Formula, Symmetry, System, Functional, Remark, Result
Zr4W, I4/m, -, PET-OMat-S (machine-learned potential), -, bulk modulus 88 GPa
MgP2, "Pna2_1, #33", -, MACE-MPA-0 (machine-learned potential), -, shear modulus (Hill average) 15.66 GPa; Young's modulus (Hill average) 42.94 GPa; Poisson's ratio (Hill average) 0.371; longitudinal speed of sound in a polycrystal 6.063 km/s; transverse speed of sound in a polycrystal 2.743 km/s; elastic Debye temperature 324.1 K
Ga3BNP3, "Cm, #8", -, PBEsol, without LO-TO splitting, highest zone-center phonon 776 cm-1
InPbSb2, R-3m, -, PBEsol, -, formation energy 0.03 eV/atom
AlGa2BP4, "P3m1, #156", "+3% (10-10) biaxial strain, out-of-plane dimension fixed", GFN1-xTB (tight binding), -, lowest optical phonon at the zone centre (negative if imaginary) 65.83 cm⁻¹
SiSn, "P-6m2, #187", -, r²SCAN, -, lattice constant a 4.231 Å; lattice constant c 6.994 Å; density 4.496 g/cm³; mean distance to the nearest neighbour 2.485 Å
Al3NiPt2, "R3m, #160", -0.5% (11-20) biaxial strain, r²SCAN, -, lowest optical phonon at the zone centre (negative if imaginary) 71.29 cm⁻¹
ZnK3F6, "P-1, #2", -3% (001) biaxial strain, r²SCAN, -, longest distance from F to its first shell of neighbours 1.983 Å; strain normal to the (001) plane 3.924 %
Pt3Ni2Co4, "C2/m, #12", -, r²SCAN, -, density 13.75 g/cm³; mean distance to the nearest neighbour 2.466 Å; lattice constant a 4.584 Å; lattice constant b 7.919 Å; lattice constant c 6.244 Å; β of the conventional cell 90.43 °
HfZrTa2Ge2, I4mm, -, BLYP, -, density of states within about 0.2 eV of the Fermi level 0.482 states/eV per atom
TiSnTaS6, P3m1, -, LDA, doubtful: it includes the strain energy of another functional's geometry, formation energy -0.99 eV/atom
BaHfAs2O8, P-3, -, SevenNet-0 (machine-learned potential), -, bulk modulus 34 GPa